Simulation summary

[PBE+D3(BJ)] trigonal ordered ReS₀.₅Se₁.₅ (P3m1): cell volume per atom = 18.3 Å³ per atom
[GFN1-xTB (tight binding)] rhombohedral ordered Sn₀.₅Ge₀.₂₅Si₀.₂₅ (R3m): cell volume per atom = 27.9 Å³ per atom